Computed values

Crystal, Space group, Case, Theory, Result, lab value
anti-Ruddlesden-Popper Ba4Sb2O, I4/mmm, -, GLLB-SC, calculated minimum direct energy gap 1.666 eV, -
MnZn3, "P4/mmm, tetragonal", "+1.6% biaxial strain in the (001) plane, other dimensions held", DFT (PBE), density of electronic states g(E) within roughly 0.4 eV on either side of the Fermi level 0.419 states/eV per atom; maximum spin magnetic moment on a single atom 2.822 μB, "unstrained MnZn3 (α): ordered moment 2.5 μB (for Mn, neutron diffraction)"